a-InGaZnO₄ (low density, 4.75 g/cc), interstitial H (charge 0; with a neutral H atom or a hole on O) | LAK on r²SCAN geometries (remark: not checked against measurements; a learned potential made the glass; such forms are almost never the stable ones; some sites aren't minima in HSE06; most sites ionize in HSE06) | second-moment width √M2 of the whole EPR spectrum from In, Ga and H hyperfine couplings (mean value for 7 sites): 31.1 mT | rms width of the whole ESR spectrum from In, Ga and H hyperfine splittings (smallest of 7 sites): 14.3 mT | maximum standard deviation of the full EPR spectrum due to In, Ga and H hyperfine coupling among 7 sites: 93.4 mT | standard deviation (1σ) across 7 sites of the overall rms ESR linewidth from In, Ga and H hyperfine coupling: 28.4 mT